DFT results

Compound & Space group & System & Theory & Remark & Result \\
\hline
reaction Mo(EtCp)2* → Mo(EtCp)* + (EtCp)* on Mo(110) & - & - & optB88-vdW//rev-vdW-DF2 & this method puts whole depositions too far uphill & reaction energy (each species adsorbed separately) 0.08 eV \\
otherwise H-covered Si0.5Ge0.5(001)-2×1, strained to the lattice of Si (−2.0%) & - & reaction Cl* + H* → HCl(g) (recombinative desorption) at the two atoms of one dimer (Ge-Cl and Ge-H), 2.36 nm² cell & HSE06-D3(BJ)//r2SCAN+rVV10 with a ωB97M-V cluster correction & r2SCAN+rVV10 missed its lab check on barriers; one random arrangement of the alloy & activation barrier 1.99 eV; reverse barrier (from the adsorbed products) 0.14 eV; overall barrier (largest rise from any state to a later one, desorption included) 2.15 eV \\
clean C54-TiSi$_2$(001) & - & inhibitor layer of aniline (bound by aniline → C6H6N* + H*), simulation cell cross-section 1.57 nm² & RPBE//r2SCAN+rVV10 & r2SCAN+rVV10 missed its lab check on layers' densities and losses; the slab has a lower form & reaction energy per added molecule (from 0 to 0.6 per nm²) -0.23 eV; reaction energy per added molecule (from 0.6 to 1.3 per nm²) -0.03 eV; reaction energy per added molecule (from 1.3 to 1.9 per nm²) -0.40 eV; reaction energy per added molecule (from 1.9 to 2.6 per nm²) -0.21 eV; reaction energy per added molecule (from 2.6 to 3.2 per nm²) -0.18 eV; reaction energy per added molecule (from 3.2 to 3.8 per nm²) 0.15 eV \\
gaseous MoCl(OH)⁻ & - & sextet, anion of: chloro(hydroxo)molybdenum & ωB97X-D3(BJ) & - & zero-point energy 0.335 eV \\
gaseous RuI(CO)2 & - & name: dicarbonyliodoruthenium & CCSD(T)//ωB97X-D3(BJ) & not checked against measurements; probably a little low, as the bonds to iodine come out too short & vertical electron affinity 2.72 eV; anion vertical detachment energy 3.09 eV \\
atomic H adsorbed on Co/Si-terminated CoSi(100) precovered with 3.8 CO per nm² & - & 1.56 nm² cell & r2SCAN+rVV10//rev-vdW-DF2 & the same calculation in rev-vdW-DF2 missed its lab check on clean surfaces; the slab's lower magnetic state isn't used & formation energy (against H2(g)) -0.26 eV \\
gas-phase reaction GeH3 → GeH2 + H & - & - & a collision-limit estimate on PBE0-D3(BJ) & not checked against measurements & log10 of an upper bound on the high-pressure rate constant in s⁻¹ (200 °C) -10.9; log10 of an upper bound on the high-pressure rate constant in s⁻¹ (300 °C) -6.2; log10 of an upper bound on the high-pressure rate constant in s⁻¹ (400 °C) -2.9 \\
Ge-doped o-ZrO$_2$ (Pca2₁) at 12.5% of the cation sites, with the dopants layered in successive adjacent cation planes perpendicular to a & - & relaxed lattice, Zr$_{28}$Ge$_4$O$_{64}$ simulation cell & DFT-r2SCAN & not checked against measurements & lattice constant a 5.260 Å; lattice constant b 5.044 Å; lattice constant c 5.092 Å \\
a Si vacancy near the interface of SiO2 on the polar faces of 4H-SiC & - & 5.8 Å into the 4H-SiC from interface 1, the Si face, (0001), of 4H-SiC against SiO2, at a site bonded to 4 C, Fermi level at the VBM of 4H-SiC, against Si & HISS & one site in one model; the defect moves or rebonds away from this site; not checked against measurements & formation energy (charge +2) 3.37 eV; formation energy (charge +1) 4.89 eV; formation energy (charge 0) 7.16 eV \\
tetragonal tungsten silicide (WSi$_2$) & I4/mmm & free-standing [001] nanowire (d = 0.77 nm), 27 atoms per unit cell, composition W$_9$Si$_{18}$, T = 300 K, transport along the wire axis & PBEsol + non-self-consistent spin-orbit coupling on rescaled r2SCAN geometries & not checked against measurements; the k-mesh may miscount a channel; run without spin, though it may be magnetic & ballistic conductance 5.98 G₀; ballistic conductance per cross-sectional area 0.999 ×10¹⁵ S/m²; ratio to the bulk's ballistic conductance per area 6.77; ratio to the bulk's conductivity (at the same constant relaxation time) 3.82 \\
sapphire (aluminium oxide) & - & O$_{\mathrm{i}}$-O$_{\mathrm{i}}$, charge -1, spin 1/2, about C1 symmetry, nucleus: Al with 6 O at 1.84 to 2.04 Å, 1.85 Å from the atom with the most spin & PBEsol on HSE06 geometries & this charge is never the stable one & quadrupole coupling eQVzz/h of ²⁷Al -5.46 MHz; net spin on the atom (in its Voronoi cell) -0.005 electrons \\
gas-phase dissociative electron attachment e⁻ + i-C3F7 → C3F6⁻ + F & - & parent molecule: heptafluoroisopropyl radical & PBE0-D3(BJ)//ωB97X-D3(BJ) & not checked against measurements & thermochemical threshold energy at 0 K 2.58 eV \\
tetragonal niobium monoarsenide (NbAs) & I4$_1$md & freestanding 1.77 nm thick membrane with (001) surface orientation, made, non-symmetric slab, 12 layers of atoms, niobium-terminated upper face decorated with ordered oxygen adatoms (8.3 nm⁻²), at 300 K, current parallel to the less resistive <100> axis in the film plane & RPBE on rescaled r2SCAN geometries & not checked against measurements & ballistic conductance per width 5.46 G₀/nm; ballistic conductance per cross-sectional area 0.238 ×10¹⁵ S/m²; ratio to the bulk's ballistic conductance per area 4.44; ratio to the bulk's conductivity (at the same constant relaxation time) 4.06; ratio to the clean film's ballistic conductance (along the same crystal direction) 0.882 \\
reaction Pt(cyclo[CH2CH2CHCHCH2CHCHCH])* → Pt* + cyclo[CH2CH2CHCHCH2CHCHCH]* on Si-terminated PtSi(011) (axes b < a < c) & - & - & harmonic transition-state theory on r2SCAN+rVV10//rev-vdW-DF2 & the same calculation in rev-vdW-DF2 missed its lab check on barriers; the surface itself rearranges; a much lower path may exist; no saddle, and the path may rise further & log10 of the backward rate constant in s⁻¹ (300 °C, per site at unit coverages) 9.3 \\
phosphorus–zirconium neutral-atom pair in isolation & - & state: lowest found, ratio: interaction energy / unscreened nuclear repulsion energy & scalar-relativistic r2SCAN & not checked against measurements; r2SCAN's free Zr atom has a configuration that isn't the lowest in CCSD(T) & screening function (1.5 Å apart) 0.00187; screening function (1.6 Å apart) 0.00103; screening function (1.8 Å apart) -0.000152; screening function (2 Å apart) -0.000748 \\
reaction 2/11 Ir(s) + Zn(C2H5)2(g) → 1/11 Ir2Zn11(s) + 3/2 C(s) + 5/2 CH4(g) & - & - & r2SCAN+rVV10//rev-vdW-DF2 & this method missed its lab check, putting depositions too far uphill & electronic reaction energy -2.74 eV; reaction free energy with each gas at 1 bar (200 °C) -3.51 eV; reaction free energy with each gas at 1 bar (300 °C) -3.65 eV; reaction free energy with each gas at 1 bar (400 °C) -3.79 eV \\